Computed values

Calculations on sulvanite-type VCu3Se4 with derived from AMSET without the carriers' screening of phonons (r2SCAN's bands fitted to HSE06's, with spin-orbit coupling), and from the phonons' Boltzmann equation (r2SCAN) yield a peak n-type ZT at 300 K with the calculated lattice thermal conductivity of 0.070.